Hf₂Ti₃C₂N₃ (R3̄m), neutral C vacancy, simulation box of 40 atoms; DFT (PBEsol); DOS within ~0.4 eV of EF 0.331 states/eV per atom
Au5Sn (R32), Na substituting for Sn, 1 in 4; HSE06 hybrid DFT (remark: doubtful); substitution energy -0.23 eV
AlCu₄ (P2₁3), Pb substitutional on Al, 1-in-8 replacement; BEEF-vdW; DOS within ~0.4 eV of EF 0.244 states/eV per atom
SnPb₃MgS₅(112̄0) (R3m), 6.1 Å thick; PET-MAD-S 1.6 (machine-learned potential); specific surface energy 0.54 J/m2